Computed values

Crystal  Space group  Case  Method  Computed E$_g$ [eV]
La$_3$Ti$_2$N$_6$  I4/mmm  (101) slab, 3.9 Å film  HSE  0.00
SrIr$_2$Si$_2$  -  (100)-oriented film, about 8 Å thick (on the ordered crystal's own axes), with Ru for the outermost Ir  HSE  0.00